Simulation summary

Q: What does r²SCAN give for an O atom (bonded to 3 In and 1 Zn; 3.37 Å from the defect) at interstitial H (charge -1; as a hydroxyl; nearest metals In at 2.6 Å, In at 2.7 Å, In at 3.2 Å, In at 3.2 Å and In at 3.4 Å) in amorphous In-Zn oxide (In:Zn = 1:1) (remark: not checked against measurements; a learned potential made the glass; it may ionize in a larger cell; metals trap two of the electrons, and in HSE06 such forms are almost never as stable as charge +1; without the cell's charged background, about 0.2 eV higher per unit of positive charge; with the core hole its sign may differ)?
A: The initial-state O 1s binding-energy shift (relative to its element's mean in the defect-free film) is 0.53 eV and the initial-state O 1s binding-energy shift (relative to the same atom without the defect) is 0.10 eV.

Task: estimate the r²SCAN result for an O atom (bonded to 3 In and 1 Zn; 3.72 Å from the defect) at an O vacancy holding two H (charge +2; as one H on metal and a hydroxyl; the missing O was bonded to 4 In; nearest metals In at 1.9 Å, In at 2.4 Å, In at 2.5 Å, In at 2.9 Å and Zn at 3.5 Å) in amorphous indium zinc oxide with an atomic In:Zn ratio of 2:1 (remark: not checked against measurements; a learned potential made the glass; without the cell's charged background, about 0.2 eV higher per unit of positive charge; with the core hole its sign may differ).
Answer: initial-state O 1s binding-energy shift (relative to its element's mean in the defect-free film) 0.20 eV and initial-state O 1s binding-energy shift (relative to the same atom without the defect) 0.07 eV

Q: What does r²SCAN give for an O atom (bonded to 1 In, 1 Ga and 2 Zn; 2.78 Å from the defect) at an O vacancy holding two H (charge +2; as one H on metal and a hydroxyl; the missing O was bonded to 2 In, 1 Ga and 1 Zn; nearest metals In at 2.2 Å, Zn at 2.2 Å, In at 2.3 Å, Ga at 2.3 Å and In at 3.4 Å) in amorphous oxide with a metal composition of In:Ga:Zn = 5:1:3 (remark: not checked against measurements; a learned potential made the glass; without the cell's charged background, about 0.2 eV higher per unit of positive charge; with the core hole its sign may differ)?
A: The initial-state O 1s binding-energy shift (relative to its element's mean in the defect-free film) is 0.21 eV and the initial-state O 1s binding-energy shift (relative to the same atom without the defect) is 0.28 eV.

Task: estimate the r²SCAN result for an O atom (bonded to 1 In and 2 Ga; 3.04 Å from the defect) at interstitial H (charge -1; as H on metal; nearest metals Ga at 1.6 Å, Ga at 2.1 Å, In at 2.9 Å, Ga at 3.0 Å and Ga at 3.0 Å) in amorphous indium gallium oxide with an atomic In:Ga ratio of 1:5 (remark: not checked against measurements; a learned potential made the glass; usually not the lowest form at this charge; without the cell's charged background, about 0.2 eV higher per unit of positive charge; with the core hole its sign may differ).
Answer: initial-state O 1s binding-energy shift (relative to its element's mean in the defect-free film) -0.25 eV and initial-state O 1s binding-energy shift (relative to the same atom without the defect) -0.09 eV

Task: estimate the r²SCAN result for an O atom (bonded to 3 Ga; 3.87 Å from the defect) at interstitial H (charge -1; as a hydroxyl; nearest metals Ga at 2.4 Å, Ga at 2.4 Å, Ga at 2.6 Å, Ga at 2.6 Å and Ga at 2.6 Å) in a-Ga2O3 (remark: not checked against measurements; a learned potential made the glass; metals trap two of the electrons; includes a lasting rearrangement of the glass; without the cell's charged background, about 0.2 eV higher per unit of positive charge; with the core hole its sign may differ).
Answer: initial-state O 1s binding-energy shift (relative to its element's mean in the defect-free film) 0.44 eV and initial-state O 1s binding-energy shift (relative to the same atom without the defect) 0.01 eV

Q: What does r²SCAN give for an O atom (bonded to 2 In and 2 Zn; 2.77 Å from the defect) at an O vacancy holding one H (charge +1; as H on metal; the missing O was bonded to 2 In and 2 Zn; nearest metals Zn at 1.9 Å, In at 2.1 Å, In at 2.2 Å, Zn at 2.7 Å and Zn at 3.4 Å) in amorphous indium zinc oxide with an atomic In:Zn ratio of 1:2 (remark: not checked against measurements; a learned potential made the glass; includes a lasting rearrangement of the glass; without the cell's charged background, about 0.2 eV higher per unit of positive charge; with the core hole its sign may differ)?
A: The initial-state O 1s binding-energy shift (relative to its element's mean in the defect-free film) is 0.25 eV and the initial-state O 1s binding-energy shift (relative to the same atom without the defect) is 0.03 eV.

Task: estimate the r²SCAN result for an O atom (bonded to 1 In and 3 Zn; 2.63 Å from the defect) at an O vacancy holding one H (charge +1; as H on metal; the missing O was bonded to 1 Ga and 3 Zn; nearest metals Zn at 2.0 Å, Zn at 2.2 Å, Ga at 2.3 Å, Zn at 2.7 Å and Zn at 3.3 Å) in amorphous oxide with a metal composition of In:Ga:Zn = 2:1:2 (remark: not checked against measurements; a learned potential made the glass; without the cell's charged background, about 0.2 eV higher per unit of positive charge; with the core hole its sign may differ).
Answer: initial-state O 1s binding-energy shift (relative to its element's mean in the defect-free film) 0.09 eV and initial-state O 1s binding-energy shift (relative to the same atom without the defect) 0.27 eV

Q: What does r²SCAN give for an O atom (of a hydroxyl; neighbours Zn at 1.97 Å (which has 4 O), Zn at 2.07 Å (4 O), In at 2.27 Å (5 O); H at 0.969 Å; 0.97 Å from the defect) at interstitial H (charge +1; as a hydroxyl; nearest metals Zn at 2.4 Å, Zn at 2.5 Å, Zn at 2.7 Å, In at 2.8 Å and Zn at 3.0 Å) in amorphous In-Zn oxide (In:Zn = 1:3) (remark: not checked against measurements; a learned potential made the glass; without the cell's charged background, about 0.2 eV higher per unit of positive charge; with the core hole its sign may differ)?
A: The initial-state O 1s binding-energy shift (relative to its element's mean in the defect-free film) is 1.66 eV and the initial-state O 1s binding-energy shift (relative to the same atom without the defect) is 1.91 eV.

Task: estimate the r²SCAN result for an O atom (bonded to 2 Ga; to 3 Ga without the defect; 1.48 Å from the defect) at interstitial H (charge -1; as a hydroxyl; nearest metals Ga at 2.4 Å, Zn at 2.5 Å, Zn at 2.5 Å, Ga at 2.6 Å and Ga at 2.7 Å) in amorphous Ga-Zn oxide (Ga:Zn = 5:1) (remark: not checked against measurements; a learned potential made the glass; metals trap two of the electrons; includes a lasting rearrangement of the glass; without the cell's charged background, about 0.2 eV higher per unit of positive charge; with the core hole its sign may differ).
Answer: initial-state O 1s binding-energy shift (relative to its element's mean in the defect-free film) -0.10 eV and initial-state O 1s binding-energy shift (relative to the same atom without the defect) 0.00 eV

Task: estimate the r²SCAN result for an O atom (bonded to 1 In and 2 Ga; 3.48 Å from the defect) at interstitial H (charge -1; as a hydroxyl; nearest metals Ga at 2.4 Å, In at 2.7 Å, Ga at 3.0 Å, Ga at 3.3 Å and Ga at 3.4 Å) in amorphous oxide with a metal composition of In:Ga:Zn = 1:4:1 (remark: not checked against measurements; a learned potential made the glass; metals trap two of the electrons, and in HSE06 such forms are almost never as stable as charge +1; includes a lasting rearrangement of the glass; without the cell's charged background, about 0.2 eV higher per unit of positive charge; with the core hole its sign may differ).
Answer: initial-state O 1s binding-energy shift (relative to its element's mean in the defect-free film) -0.24 eV and initial-state O 1s binding-energy shift (relative to the same atom without the defect) 0.05 eV

Task: estimate the r²SCAN result for an O atom (bonded to 1 Ga and 3 Zn; 3.89 Å from the defect) at interstitial H (charge +1; as a hydroxyl; nearest metals Zn at 2.2 Å, Ga at 2.3 Å, Zn at 2.4 Å, Zn at 2.6 Å and Ga at 2.6 Å) in amorphous gallium zinc oxide with an atomic Ga:Zn ratio of 1:1 (remark: not checked against measurements; a learned potential made the glass; without the cell's charged background, about 0.2 eV higher per unit of positive charge; with the core hole its sign may differ).
Answer: initial-state O 1s binding-energy shift (relative to its element's mean in the defect-free film) 0.97 eV and initial-state O 1s binding-energy shift (relative to the same atom without the defect) 0.05 eV

Q: What does r²SCAN give for an O atom (bonded to 1 In and 3 Zn; 3.86 Å from the defect) at interstitial H (charge +1; as a hydroxyl; nearest metals Zn at 2.4 Å, Zn at 2.5 Å, Zn at 2.5 Å, Zn at 2.6 Å and Zn at 2.6 Å) in amorphous indium zinc oxide with an atomic In:Zn ratio of 1:5 (remark: not checked against measurements; a learned potential made the glass; includes a lasting rearrangement of the glass; without the cell's charged background, about 0.2 eV higher per unit of positive charge; with the core hole its sign may differ)?
A: The initial-state O 1s binding-energy shift (relative to its element's mean in the defect-free film) is -0.30 eV and the initial-state O 1s binding-energy shift (relative to the same atom without the defect) is -0.16 eV.

Task: estimate the r²SCAN result for an O atom (bonded to 2 In and 1 Ga; 3.33 Å from the defect) at an O vacancy (charge 0; the missing O was bonded to 1 In and 2 Ga; nearest metals Ga at 1.4 Å, In at 1.9 Å, Ga at 2.2 Å, In at 3.6 Å and Ga at 3.7 Å) in amorphous indium gallium oxide with an atomic In:Ga ratio of 1:1 (remark: not checked against measurements; a learned potential made the glass; with the core hole its sign may differ).
Answer: initial-state O 1s binding-energy shift (relative to its element's mean in the defect-free film) -0.18 eV and initial-state O 1s binding-energy shift (relative to the same atom without the defect) -0.17 eV

Task: estimate the r²SCAN result for an O atom (bonded to 2 In and 2 Ga; 3.44 Å from the defect) at an O vacancy (charge 0; the missing O was bonded to 2 In and 2 Ga; nearest metals In at 1.7 Å, Ga at 1.7 Å, In at 2.1 Å, Ga at 2.9 Å and Ga at 3.6 Å) in amorphous indium gallium oxide with an atomic In:Ga ratio of 2:1 (remark: not checked against measurements; a learned potential made the glass; includes a lasting rearrangement of the glass; with the core hole its sign may differ).
Answer: initial-state O 1s binding-energy shift (relative to its element's mean in the defect-free film) 0.27 eV and initial-state O 1s binding-energy shift (relative to the same atom without the defect) 0.05 eV

Q: What does r²SCAN give for an O atom (neighbours Zn at 2.03 Å (which has 4 O), In at 2.10 Å (5 O), In at 2.11 Å (6 O), In at 2.17 Å (6 O); 3.94 Å from the defect) at an O vacancy with one H 2.7 Å away (charge -1; as H on metal; the missing O was bonded to 1 In and 3 Zn; the metals nearest to the vacant site are Zn at 1.6 Å, Zn at 1.8 Å, In at 2.0 Å, Zn at 2.2 Å and Zn at 3.1 Å) in amorphous oxide with a metal composition of In:Ga:Zn = 5:1:6 (remark: not checked against measurements; a learned potential made the glass; it may ionize in a larger cell; metals trap two of the electrons, and in HSE06 such forms are almost never as stable as charge +1; without the cell's charged background, about 0.2 eV higher per unit of positive charge; with the core hole its sign may differ)?
A: The initial-state O 1s binding-energy shift (relative to its element's mean in the defect-free film) is -0.20 eV and the initial-state O 1s binding-energy shift (relative to the same atom without the defect) is -0.61 eV.

Q: What does r²SCAN give for an O atom (bonded to 3 In; 1.81 Å from the defect) at interstitial H (charge -1; as a hydroxyl; nearest metals In at 2.6 Å, In at 2.7 Å, In at 2.7 Å, In at 2.8 Å and In at 2.9 Å) in amorphous oxide with a metal composition of In:Ga:Zn = 2:3:1 (remark: not checked against measurements; a learned potential made the glass; it may ionize in a larger cell; metals trap two of the electrons, and in HSE06 such forms are almost never as stable as charge +1; includes a lasting rearrangement of the glass; without the cell's charged background, about 0.2 eV higher per unit of positive charge; with the core hole its sign may differ)?
A: The initial-state O 1s binding-energy shift (relative to its element's mean in the defect-free film) is -0.47 eV and the initial-state O 1s binding-energy shift (relative to the same atom without the defect) is 0.15 eV.

Task: estimate the r²SCAN result for an O atom (bonded to 2 In and 1 Zn; to 1 In, 1 Ga and 1 Zn without the defect; 2.88 Å from the defect) at an O vacancy (charge +2; the missing O was bonded to 1 Ga and 2 Zn; nearest metals Zn at 2.0 Å, Ga at 2.4 Å, Zn at 2.7 Å, Zn at 2.8 Å and Ga at 3.3 Å) in amorphous oxide with a metal composition of In:Ga:Zn = 2:1:3 (remark: not checked against measurements; a learned potential made the glass; includes a lasting rearrangement of the glass; without the cell's charged background, about 0.2 eV higher per unit of positive charge; with the core hole its sign may differ).
Answer: initial-state O 1s binding-energy shift (relative to its element's mean in the defect-free film) -0.18 eV and initial-state O 1s binding-energy shift (relative to the same atom without the defect) 0.10 eV

Task: estimate the r²SCAN result for an O atom (bonded to 1 In, 1 Ga and 1 Zn; 3.92 Å from the defect) at an O vacancy with one H 4.0 Å away (charge -1; as H on metal; the missing O was bonded to 2 In and 1 Ga; the metals nearest to the vacant site are Zn at 1.7 Å, In at 2.0 Å, In at 2.5 Å, Zn at 3.0 Å and Ga at 3.5 Å) in melt-quenched amorphous InGaZnO4 (quench rate 270 K/ps) (remark: not checked against measurements; a learned potential made the glass; it may ionize in a larger cell; metals trap two of the electrons, and in HSE06 such forms are almost never as stable as charge +1; without the cell's charged background, about 0.2 eV higher per unit of positive charge; with the core hole its sign may differ).
Answer: initial-state O 1s binding-energy shift (relative to its element's mean in the defect-free film) -0.44 eV and initial-state O 1s binding-energy shift (relative to the same atom without the defect) -0.03 eV

Task: estimate the r²SCAN result for an O atom (neighbours In at 2.19 Å (which has 6 O), In at 2.21 Å (4 O), In at 2.23 Å (6 O), In at 2.23 Å (6 O); 2.85 Å from the defect) at interstitial H (charge -1; as H on metal; nearest metals In at 1.8 Å, In at 3.1 Å, In at 3.4 Å, In at 3.5 Å and In at 3.5 Å) in amorphous oxide with a metal composition of In:Ga:Zn = 4:1:1 (remark: not checked against measurements; a learned potential made the glass; usually not the lowest form at this charge; without the cell's charged background, about 0.2 eV higher per unit of positive charge; with the core hole its sign may differ).
Answer: initial-state O 1s binding-energy shift (relative to its element's mean in the defect-free film) -0.27 eV and initial-state O 1s binding-energy shift (relative to the same atom without the defect) -0.22 eV

Task: estimate the r²SCAN result for an O atom (neighbours Ga at 1.84 Å (which has 4 O), Ga at 1.90 Å (4 O), Ga at 1.90 Å (5 O)) in amorphous gallium zinc oxide with an atomic Ga:Zn ratio of 2:1 (defect-free, melt-quenched sample 7) (remark: not checked against measurements; a learned potential made the glass).
Answer: initial-state O 1s binding-energy shift (relative to its element's mean in the defect-free film) 0.30 eV

Q: What does r²SCAN give for an O atom (bonded to 1 In and 2 Ga; 3.11 Å from the defect) at interstitial H (charge -1; as H on metal; nearest metals Ga at 1.7 Å, Ga at 1.9 Å, Ga at 2.8 Å, Ga at 2.9 Å and In at 3.3 Å) in amorphous oxide with a metal composition of In:Ga:Zn = 3:2:1 (remark: not checked against measurements; a learned potential made the glass; usually not the lowest form at this charge; without the cell's charged background, about 0.2 eV higher per unit of positive charge; with the core hole its sign may differ)?
A: The initial-state O 1s binding-energy shift (relative to its element's mean in the defect-free film) is -0.11 eV and the initial-state O 1s binding-energy shift (relative to the same atom without the defect) is -0.20 eV.

Q: What does r²SCAN give for an O atom (bonded to 3 Zn; 2.31 Å from the defect) at interstitial H (charge -1; as a hydroxyl; nearest metals Zn at 2.3 Å, Zn at 2.4 Å, Zn at 2.6 Å, Zn at 2.7 Å and Ga at 3.0 Å) in amorphous gallium zinc oxide with an atomic Ga:Zn ratio of 1:2 (remark: not checked against measurements; a learned potential made the glass; metals trap two of the electrons, and in HSE06 such forms are almost never as stable as charge +1; includes a lasting rearrangement of the glass; without the cell's charged background, about 0.2 eV higher per unit of positive charge; with the core hole its sign may differ)?
A: The initial-state O 1s binding-energy shift (relative to its element's mean in the defect-free film) is -0.57 eV and the initial-state O 1s binding-energy shift (relative to the same atom without the defect) is -0.08 eV.

Q: What does r²SCAN give for an O atom (bonded to 3 In; 3.56 Å from the defect) at interstitial H (charge -1; as H on metal; nearest metals In at 1.9 Å, In at 2.7 Å, In at 2.9 Å, In at 3.1 Å and In at 3.2 Å) in amorphous In2O3 (remark: not checked against measurements; a learned potential made the glass; usually not the lowest form at this charge; without the cell's charged background, about 0.2 eV higher per unit of positive charge; with the core hole its sign may differ)?
A: The initial-state O 1s binding-energy shift (relative to its element's mean in the defect-free film) is -0.24 eV and the initial-state O 1s binding-energy shift (relative to the same atom without the defect) is 0.04 eV.

Q: What does r²SCAN give for an O atom (bonded to 1 In, 1 Ga and 1 Zn; 2.67 Å from the defect) at interstitial H (charge -1; as a hydroxyl; nearest metals Ga at 2.4 Å, In at 2.5 Å, Ga at 2.7 Å, Zn at 2.7 Å and In at 2.7 Å) in amorphous oxide with a metal composition of In:Ga:Zn = 2:1:1 (remark: not checked against measurements; a learned potential made the glass; metals trap two of the electrons, and in HSE06 such forms are almost never as stable as charge +1; includes a lasting rearrangement of the glass; without the cell's charged background, about 0.2 eV higher per unit of positive charge; with the core hole its sign may differ)?
A: The initial-state O 1s binding-energy shift (relative to its element's mean in the defect-free film) is -0.11 eV and the initial-state O 1s binding-energy shift (relative to the same atom without the defect) is -0.03 eV.

Q: What does r²SCAN give for an O atom (bonded to 2 In, 1 Ga and 1 Zn; 2.82 Å from the defect) at interstitial H (charge +1; as a hydroxyl; nearest metals Zn at 2.3 Å, In at 2.6 Å, Ga at 2.8 Å, Zn at 2.9 Å and Ga at 2.9 Å) in amorphous In-Ga-Zn oxide (In:Ga:Zn = 1:3:2) (remark: not checked against measurements; a learned potential made the glass; includes a lasting rearrangement of the glass; without the cell's charged background, about 0.2 eV higher per unit of positive charge; with the core hole its sign may differ)?
A: The initial-state O 1s binding-energy shift (relative to its element's mean in the defect-free film) is -0.21 eV and the initial-state O 1s binding-energy shift (relative to the same atom without the defect) is 0.00 eV.

Q: What does r²SCAN give for an O atom (bonded to 4 Zn; 3.49 Å from the defect) at an O vacancy (charge +2; the missing O was bonded to 4 Zn; nearest metals Zn at 2.1 Å, Zn at 2.6 Å, Zn at 2.7 Å, Zn at 2.8 Å and Zn at 3.4 Å) in amorphous gallium zinc oxide with an atomic Ga:Zn ratio of 1:5 (remark: not checked against measurements; a learned potential made the glass; without the cell's charged background, about 0.2 eV higher per unit of positive charge; with the core hole its sign may differ)?
A: The initial-state O 1s binding-energy shift (relative to its element's mean in the defect-free film) is 0.42 eV and the initial-state O 1s binding-energy shift (relative to the same atom without the defect) is 0.47 eV.

Task: estimate the r²SCAN result for an O atom (bonded to 1 In, 2 Ga and 1 Zn; 3.65 Å from the defect) at interstitial H (charge +1; as a hydroxyl; nearest metals Ga at 2.5 Å, Ga at 2.5 Å, Zn at 2.9 Å, In at 3.0 Å and In at 3.9 Å) in amorphous oxide with a metal composition of In:Ga:Zn = 1:2:1 (remark: not checked against measurements; a learned potential made the glass; without the cell's charged background, about 0.2 eV higher per unit of positive charge; with the core hole its sign may differ).
Answer: initial-state O 1s binding-energy shift (relative to its element's mean in the defect-free film) 0.08 eV and initial-state O 1s binding-energy shift (relative to the same atom without the defect) 0.18 eV

Q: What does r²SCAN give for an O atom (bonded to 1 Ga and 2 Zn; 1.95 Å from the defect) at an O vacancy (charge +2; the missing O was bonded to 1 Ga and 3 Zn; nearest metals Zn at 1.7 Å, Ga at 2.3 Å, Ga at 2.6 Å, Zn at 2.8 Å and Zn at 2.8 Å) in amorphous oxide with a metal composition of In:Ga:Zn = 1:3:6 (remark: not checked against measurements; a learned potential made the glass; includes a lasting rearrangement of the glass; without the cell's charged background, about 0.2 eV higher per unit of positive charge; with the core hole its sign may differ)?
A: The initial-state O 1s binding-energy shift (relative to its element's mean in the defect-free film) is -0.27 eV and the initial-state O 1s binding-energy shift (relative to the same atom without the defect) is 0.27 eV.

Task: estimate the r²SCAN result for interstitial H (charge +1) in amorphous indium zinc oxide with an atomic In:Zn ratio of 5:1 (remark: not checked against measurements; a learned potential made the glass; without the cell's charged background, about 0.2 eV higher per unit of positive charge; with the core hole its sign may differ; some sites include a lasting rearrangement of the glass).
Answer: initial-state O 1s binding-energy shift (averaged over the O other than a hydroxyl's within 4 Å of the defect, relative to the same atoms without it, mean over 28 sites) 0.07 eV, initial-state O 1s binding-energy shift (averaged over the O other than a hydroxyl's within 4 Å of the defect, relative to the same atoms without it, lowest of 28 sites) -0.08 eV and initial-state O 1s binding-energy shift (averaged over the O other than a hydroxyl's within 4 Å of the defect, relative to the same atoms without it, highest of 28 sites) 0.17 eV

Q: What does r²SCAN give for an O atom (bonded to 2 In and 1 Ga; 3.55 Å from the defect) at an O vacancy holding one H (charge +1; as H on metal; the missing O was bonded to 1 In, 1 Ga and 1 Zn; nearest metals Ga at 1.8 Å, Zn at 2.0 Å, In at 2.2 Å, In at 3.3 Å and In at 3.7 Å) in amorphous oxide with a metal composition of In:Ga:Zn = 10:1:1 (remark: not checked against measurements; a learned potential made the glass; the structure isn't a minimum in HSE06; without the cell's charged background, about 0.2 eV higher per unit of positive charge; with the core hole its sign may differ)?
A: The initial-state O 1s binding-energy shift (relative to its element's mean in the defect-free film) is 0.38 eV and the initial-state O 1s binding-energy shift (relative to the same atom without the defect) is 0.23 eV.

Q: What does r²SCAN give for an O atom (bonded to 2 Ga and 1 Zn; 3.10 Å from the defect) at an O vacancy (charge +2; the missing O was bonded to 2 Ga and 1 Zn; nearest metals Zn at 2.6 Å, Ga at 2.9 Å, Ga at 3.0 Å, Zn at 3.1 Å and Zn at 3.2 Å) in amorphous oxide with a metal composition of In:Ga:Zn = 1:1:2 (remark: not checked against measurements; a learned potential made the glass; includes a lasting rearrangement of the glass; without the cell's charged background, about 0.2 eV higher per unit of positive charge; with the core hole its sign may differ)?
A: The initial-state O 1s binding-energy shift (relative to its element's mean in the defect-free film) is 0.22 eV and the initial-state O 1s binding-energy shift (relative to the same atom without the defect) is 0.00 eV.

Q: What does r²SCAN give for an O atom (bonded to 3 Ga; 3.75 Å from the defect) at interstitial H (charge -1; as H on metal; nearest metals Ga at 1.8 Å, In at 2.0 Å, In at 2.7 Å, Ga at 3.2 Å and In at 3.4 Å) in amorphous indium gallium oxide with an atomic In:Ga ratio of 1:2 (remark: not checked against measurements; a learned potential made the glass; usually not the lowest form at this charge; without the cell's charged background, about 0.2 eV higher per unit of positive charge; with the core hole its sign may differ)?
A: The initial-state O 1s binding-energy shift (relative to its element's mean in the defect-free film) is 0.44 eV and the initial-state O 1s binding-energy shift (relative to the same atom without the defect) is -0.38 eV.